{"formula": "bare Ru(0001)", "case": "tetrakis(dimethylamido)hafnium adsorbed on a full inhibitor layer of butylamine (bound by BuNH2 → C4H10N* + ½ H2; 2.5 per nm²), less one molecule per cell,, 1.57 nm² cell", "xc": "transition-state theory on optB88-vdW//r²SCAN+rVV10", "remark": "not checked against measurements; with estimated vibrations", "Arrhenius activation energy of molecular desorption (250 °C) [eV]": 1.63, "log10 of the rate constant of molecular desorption in s⁻¹ (150 °C)": 4.2, "log10 of the rate constant of molecular desorption in s⁻¹ (250 °C)": 7.9, "log10 of the rate constant of molecular desorption in s⁻¹ (350 °C)": 10.4}
{"formula": "aqueous-phase [Fe(C2H6NO)(H2O)4]2+", "case": "octahedral, sextet, ligand bound by 1 alcohol O and 1 amine N; ligand, in any protonation state: ethanolamine", "xc": "ωB97M-V/SMD//B3LYP-D4 with no outer waters", "HOMO energy [eV]": -10.327, "LUMO energy (may be a diffuse state) [eV]": -1.245, "continuum solvation energy [kJ/mol]": -905.1, "dipole moment (about the center of mass) [D]": 11.09}